First-principles data

When SiH3 adsorbed on bare Rh(111) (coverage 1.01 per nm², reacted: split into SiH (on Rh) and 2 × H (on Rh), 2 Si-H bonds opened) is calculated with rev-vdW-DF2, the shortest interfacial Si-Rh bond, adsorbate Si to substrate Rh is 2.29 Å.
We ran rev-vdW-DF2 on the CH(Si)CHCHCHCH ring adsorbed on the Si-terminated (011) face of RhSi in the MnP structure (cell setting b < a < c) and found that its nearest-neighbour Si_ads–Rh_surf distance is 2.30 Å, its shortest Si-Si bond length at the adsorbate/surface interface is 2.73 Å, its nearest-neighbour C_ads–Si_surf distance is 1.95 Å, its intra-adsorbate Si–C bond length is 2.00 Å and its longest C-C bond length in the adsorbate is 1.56 Å.